- Cr4InGaN2 in P-6m2: DFT (r2SCAN) 4s orbital population per Ga atom (occupied states) 1.1, Ga 4s-band center vs. EF (occupied states) -6.98 eV, 4p orbital population per Ga atom (occupied states) 2.3, Ga 4p-band center vs. EF (occupied states) -3.79 eV, 2p orbital population per N atom (occupied states) 4.2, N 2p-band center vs. EF (occupied states) -5.73 eV
- Ag6ReBr12 in R-3: r2SCAN+rVV10 4d orbital population per Ag atom (occupied states) 9.8, Ag 4d-band center vs. EF (occupied states) -2.79 eV, 5d orbital population per Re atom (occupied states) 5.2, Re 5d-band center vs. EF (occupied states) -3.27 eV, 4p orbital population per Br atom (occupied states) 5.4, Br 4p-band center vs. EF (occupied states) -2.72 eV
- IrRuSb₆ in C2/m: r2SCAN+rVV10 4d orbital population per Ru atom (occupied states) 7.7, Ru 4d-band center vs. EF (occupied states) -1.75 eV, 5d orbital population per Ir atom (occupied states) 8.2, Ir 5d-band center vs. EF (occupied states) -2.60 eV, 5s orbital population per Sb atom (occupied states) 1.7, Sb 5s-band center vs. EF (occupied states) -8.99 eV
- LaCaC₄ in C2/m: DFT (r2SCAN) 5d orbital population per La atom (occupied states) 1.7, La 5d-band center vs. EF (occupied states) -4.00 eV, 4f orbital population per La atom (occupied states) 0.2, La 4f-band center vs. EF (occupied states) -3.41 eV, 2p orbital population per C atom (occupied states) 3.1, C 2p-band center vs. EF (occupied states) -4.43 eV
- Rh₂Si in Fm3̄m: DFT (r2SCAN) 4d orbital population per Rh atom (occupied states) 8.4, Rh 4d-band center vs. EF (occupied states) -2.56 eV, 3p orbital population per Si atom (occupied states) 2.6, Si 3p-band center vs. EF (occupied states) -4.21 eV
- La5In2 in C2/c: DFT (r2SCAN) 5d orbital population per La atom (occupied states) 2.2, La 5d-band center vs. EF (occupied states) -1.05 eV, 4f orbital population per La atom (occupied states) 0.1, La 4f-band center vs. EF (occupied states) -0.71 eV, 5s orbital population per In atom (occupied states) 1.2, In 5s-band center vs. EF (occupied states) -5.25 eV
- NpSc₂CuO₈ in C2/m: r2SCAN+U (remark: Its Cu is formally divalent, but has no moment here. Opposed spins weren't tried, and may lie lower and have a far wider gap, so this state and its values may be false) 3d orbital population per Cu atom (occupied states) 9.0, normalized first moment of the occupied Cu 3d projected density of states about the VBM -4.06 eV, 3d orbital population per Sc atom (occupied states) 1.1, normalized first moment of the occupied Sc 3d projected density of states about the VBM -2.71 eV, 6d orbital population per Np atom (occupied states) 1.7, normalized first moment of the occupied Np 6d projected density of states about the VBM -4.15 eV
- Sn₄In₂Ca₃ in C2/m: DFT (r2SCAN) 5s orbital population per In atom (occupied states) 1.2, In 5s-band center vs. EF (occupied states) -5.95 eV, 5p orbital population per In atom (occupied states) 2.2, In 5p-band center vs. EF (occupied states) -3.64 eV, 5s orbital population per Sn atom (occupied states) 1.5, Sn 5s-band center vs. EF (occupied states) -7.43 eV
- AuUP₂O₈ in C2/m: r2SCAN+U 3p orbital population per P atom (occupied states) 1.0, normalized first moment of the occupied P 3p projected density of states about the VBM -6.30 eV, 2p orbital population per O atom (occupied states) 4.8, normalized first moment of the occupied O 2p projected density of states about the VBM -4.11 eV
- Ru₂LaP in Cmcm: DFT (r2SCAN) 5d orbital population per La atom (occupied states) 2.1, La 5d-band center vs. EF (occupied states) -2.56 eV, 4f orbital population per La atom (occupied states) 0.2, La 4f-band center vs. EF (occupied states) -1.78 eV, 4d orbital population per Ru atom (occupied states) 7.4, Ru 4d-band center vs. EF (occupied states) -2.54 eV
- InIrCe in P6̄2m: DFT (r2SCAN) 5s orbital population per In atom (occupied states) 1.1, In 5s-band center vs. EF (occupied states) -5.84 eV, 5p orbital population per In atom (occupied states) 1.9, In 5p-band center vs. EF (occupied states) -2.62 eV
- Rh₂Ni₂La₃Ge₄ in Immm: DFT (r2SCAN) 5d orbital population per La atom (occupied states) 2.1, La 5d-band center vs. EF (occupied states) -2.47 eV, 4f orbital population per La atom (occupied states) 0.2, La 4f-band center vs. EF (occupied states) -1.65 eV, 4d orbital population per Rh atom (occupied states) 8.3, Rh 4d-band center vs. EF (occupied states) -2.89 eV
- gallogermanate iodide sodalite (Ga₃Na₄Ge₃O₁₂I): DFT (r2SCAN) 4p orbital population per Ge atom (occupied states) 1.0, normalized first moment of the occupied Ge 4p projected density of states about the VBM -3.91 eV, 2p orbital population per O atom (occupied states) 5.1, normalized first moment of the occupied O 2p projected density of states about the VBM -2.28 eV, 5p orbital population per I atom (occupied states) 5.7, normalized first moment of the occupied I 5p projected density of states about the VBM -0.03 eV
- BiSn₃Pd₄La₂ in P4̄m2: DFT (r2SCAN) 5d orbital population per La atom (occupied states) 2.0, La 5d-band center vs. EF (occupied states) -2.13 eV, 4f orbital population per La atom (occupied states) 0.2, La 4f-band center vs. EF (occupied states) -1.66 eV, 4d orbital population per Pd atom (occupied states) 9.3, Pd 4d-band center vs. EF (occupied states) -3.27 eV
- Au₃AgLa₂Ge₄ in P4̄m2: DFT (r2SCAN) 5d orbital population per Au atom (occupied states) 9.5, Au 5d-band center vs. EF (occupied states) -5.46 eV, 4s orbital population per Ge atom (occupied states) 1.5, Ge 4s-band center vs. EF (occupied states) -8.69 eV, 4p orbital population per Ge atom (occupied states) 3.0, Ge 4p-band center vs. EF (occupied states) -3.36 eV
- Sr4BiAt5 in C2/m: r2SCAN+rVV10 6s orbital population per Bi atom (occupied states) 1.8, normalized first moment of the occupied Bi 6s projected density of states about the VBM -9.41 eV, 6p orbital population per Bi atom (occupied states) 5.0, normalized first moment of the occupied Bi 6p projected density of states about the VBM -0.73 eV, 6p orbital population per At atom (occupied states) 5.7, normalized first moment of the occupied At 6p projected density of states about the VBM -2.88 eV